DFT results

r²SCAN+rVV10 gives the reaction Nb-O + HF → Nb-F + H-O of one molecule with one Nb-O bond in a-Nb₂O₅ (in the product, at one 1.88 Å Nb–O bond picked for a low product, with the attacked Nb bonded to 5 O, and the leaving O to 2 Nb at 99° to the bond) (remark: a learned potential made the glass; other bonds change too; the molecule splits at another bond first; the attacked bond doesn't fully break) a Bader atomic charge Q of the attacked niobium centre of 2.80 e, a Bader charge on the leaving O atom of -1.27 e, a Bader charge of the molecule-derived F of -0.71 e and a Bader effective charge of the H atom that undergoes transfer of 0.69 e.